First-principles data

CaMo2O4 [No. 63]
functional: r2SCAN+U
average Bader volume per Ca atom: 11.1 Å3
average Bader volume per Mo atom: 12.3 Å3
average Bader volume per O atom: 12.1 Å3

CsLaP4O12 [P21]
functional: DFT (r2SCAN)
average Bader volume per Cs atom: 38.4 Å3
average Bader volume per La atom: 18.1 Å3
average Bader volume per P atom: 2.9 Å3
average Bader volume per O atom: 17.2 Å3

BaCa5As4 [No. 12]
functional: r2SCAN+rVV10
average Bader volume per Ba atom: 28.4 Å3
average Bader volume per Ca atom: 16.4 Å3
average Bader volume per As atom: 49.1 Å3

La7Co2Sn3 [No. 65]
functional: DFT (r2SCAN)
average Bader volume per La atom: 25.5 Å3
average Bader volume per Co atom: 19.3 Å3
average Bader volume per Sn atom: 46.0 Å3